orthorhombic IrGe(001)/tetragonal AlGaAs2(001) [zincblende (100)] | r2SCAN+rVV10 with HSE06 band edges (remark: this method failed a lab check: a barrier's change between two metals on one substrate) | electron Schottky barrier: 1.05 eV | hole Schottky barrier: 0.701 eV
Pnma NiGe(001) on P2/c ScTaO4(010) | r2SCAN+rVV10 with HSE06 band edges (remark: this method failed a lab check: a barrier's change between two metals on one substrate) | electron Schottky barrier: 1.29 eV | hole Schottky barrier: 4.50 eV